DFT results

Calculations on Zn$_{4}$S$_{2}$SeTe (No. 156) (uniaxial strain ε = -2% along [0001]) with DFT-r2SCAN yield a cell volume per atom of 22 Å³/atom.

With DFT-HSE06, we obtain for Nb2Ni (P4/nmm) (on the lattice of Nb2Pd) a theoretical electronic band gap of 0.0 eV.

With DFT-PBEsol, we obtain for Mg$_{2}$TaS$_{3}$ (No. 164) a bulk modulus of 107 GPa.

With EAM (force field), we obtain for Cu$_{4}$PtAl$_{5}$ (No. 123) a min. optical phonon freq. at Γ (imag. as negative) of 54.02 1/cm.

Calculations on CdSbP (No. 160) with vdW-DF-C09 yield a bulk modulus of 54 GPa.

Calculations on Ta$_{3}$WS$_{6}$ (No. 146) (uniaxial strain ε = +2.4% along [11-20]) with DFT-PBEsol yield a cell volume per atom of 17 Å³/atom.

Calculations on HfZr$_{3}$Mo$_{2}$Si$_{4}$ (No. 38) (-1% (001) biaxial strain) with PBEsol+DMFT yield a long-time d-shell moment in the paramagnet (maximum over sites) of 0.080 Bohr magnetons, a maximum instantaneous local moment of a d shell of 1.737 Bohr magnetons and a m*/m$_{band}$ of 1.058.

With DFT-HSE06, we obtain for Mg$_{3}$Hg$_{2}$STe$_{4}$ (No. 160) (uniaxial strain ε = +1% along [1-100]) a lattice constant a of 4.525 Å, a unit-cell edge length c of 54.95 Å, a crystal density of 5.235 g/cm3, an average nearest-neighbour interatomic distance of 2.727 Å, a shortest bond length from Te to its first coordination sphere of 2.766 Å and a d$_{max}$ from Te to its first coordination shell of 2.832 Å.